{"compound": "Co(CO)3(NO)/AlI3/H2 thermal ALD of CoAl (dosed in that order) on Al/Co-terminated CoAl(110)", "system": "doses: 10 Pa for 2 s then 100 Pa for 10 s then 100 Pa for 10 s, with 5 s purges", "method": "a mean-field microkinetic model on RPBE//rev-vdW-DF2 (worse than guessing on published processes)", "remark": "this model missed its lab check; growth from the precursor alone may be false; the model has no sink for the precursor's carbon, so any that stays limits growth; saturation is unsure, as dense layers rebuild the surface; self-limited growth, with solid Al2O3 favoured", "net Al loading per cycle at T = 400 °C [atoms/nm²]": 0.94, "net Co loading per cycle at T = 400 °C [atoms/nm²]": 0.94}
{"compound": "TiN(001)/amorphous ZrO2/TiN(001)", "system": "N atom (bonded to 5 Ti at 2.13 to 2.21 Å and 1 Zr at 2.25 Å; in the electrode's outer plane) in a stack", "method": "LAK ΔSCF on r2SCAN geometries", "remark": "atoms' shifts narrowly missed their lab check; one small model of the interface; the stack has a lower, rebuilt form", "nitrogen 1s photoelectron binding energy Eb below the Fermi level, calibrated to one experimental reference line [eV]": 397.06, "N 1s core-level shift relative to the mean binding energy inside the electrode [eV]": -0.03}